Simulation summary

r²SCAN on HSE06 geometries run on β-Si3N4 in P63/m, Sn on Si's site, charge -1, spin 1/2, about Cs symmetry, nucleus: N with 2 Si at 1.67 to 1.69 Å and 1 Sn at 2.05 Å, 2.05 Å from the atom with the most spin, mean of 2 alike (remark: this charge is never the stable one; in a test radical the isotropic part was over 25% off the all-electron value) finished: isotropic ¹⁴N hyperfine coupling a = 52.0 MHz, axial ¹⁴N hyperfine coupling b (A∥ = a + 2b) = 5.76 MHz
r²SCAN on HSE06 geometries run on wurtzite AlN in P63mc, Cl on N's site, charge -1, spin 1/2, about Cs symmetry, nucleus: N with 4 Al at 1.88 to 1.99 Å, 1.99 Å from the atom with the most spin, mean of 2 alike (remark: in a test radical the isotropic part was over 25% off the all-electron value) finished: isotropic ¹⁴N hyperfine coupling a = 15.5 MHz, axial ¹⁴N hyperfine coupling b (A∥ = a + 2b) = 1.15 MHz